Q: What does r²SCAN+rVV10 give for triclinic C14H10ClNO3S [P-1, triclinic]?
A: The quadrupole coupling size (S) is 10.1 MHz, the highest NQR line (S) is 5.05 MHz, the field gradient Vzz (Cl) is 34.5 ×10²¹ V/m², the field gradient's asymmetry (Cl) is 0.09, the quadrupole coupling size (Cl) is 68.1 MHz and the highest NQR line (Cl) is 34.1 MHz.

Q: What does r²SCAN give for orthorhombic NbCr2B4 [Immm, orthorhombic]?
A: The quadrupole coupling size (Cr) is 7.86 MHz and the highest NQR line (Cr) is 4.04 MHz.